First-principles data

Formula  Space group  System  Method  Remark  Result
2,2,6,6-tetramethyl-3,5-heptanedione (enol) adsorbed on amorphous SiO2 with 4.1 Si-CH3 per nm²  -  coverage 0.34 per nm², intact  ωB97M-V//r2SCAN+rVV10  not checked against measurements; one small patch, and a learned potential made the glass; at best metastable, as a reacted form is lower in r2SCAN+rVV10  adsorption energy E<sub>ads</sub> (negative = exothermic) -0.82 eV
amorphous InGaZnO<sub>4</sub> quenched at 3 K/ps  -  In atom (bonded to 5 O; 3.44 Å from the defect) at an O vacancy holding two H (charge 0; as two H on metals; the missing O was bonded to 3 In and 1 Zn; nearest metals Zn at 1.9 Å, In at 2.2 Å, In at 2.2 Å, In at 2.3 Å and Ga at 3.1 Å)  LAK on r2SCAN geometries  such values missed their lab check, which had only other elements; a learned potential made the glass  ¹¹⁵In quadrupolar coupling constant C_Q 135 MHz
monoclinic HfO2  P21/c  interstitial Hf, charge -1, spin 1/2, about C1 symmetry, nucleus: Hf with 7 O at 2.04 to 2.25 Å, 5.16 Å from the atom with the most spin  DD-PBE0 on HSE06 geometries  hardly checked against measurements for such a metal; the orbital term is left out, and may be large; the isotropic part lacks core polarization  isotropic hyperfine coupling constant of ¹⁷⁷Hf 20.2 MHz; ¹⁷⁷Hf anisotropic hyperfine parameter b (A∥ = a + 2b) 0.47 MHz
NiCp2 adsorbed on Si(100)-(2×1), with one OH and one H on each dimer, and every OH on the same side of the row  -  coverage 0.85 per nm², reacted: 2 of its C on 1 Si, inserted into a surface bond, and in the adsorbate 2 Ni-C bonds opened, and in the surface 1 Si-Si bond opened  rev-vdW-DF2//r2SCAN+rVV10  not checked against measurements; other products may be lower  E<sub>ads</sub> for reactive adsorption from the gas phase (negative if exothermic) -1.14 eV
O-precovered Mo(110) (θ = 0.5 ML, threefold hollows, 2×1 structure)  -  reaction Hf(NMe2)4 → C8H23HfN4* + H* (by C-H scission, on the surface's metal atoms; Hf(NMe2)4 = tetrakis(dimethylamido)hafnium), surface cell area 1.12 nm²  RPBE//r2SCAN+rVV10  r2SCAN+rVV10 missed its lab check on barriers; a lower path may exist; crowded by its periodic images; other bonds change too; the adsorbed molecule has a nearly broken bond  reaction barrier from the adsorbed state 0.77 eV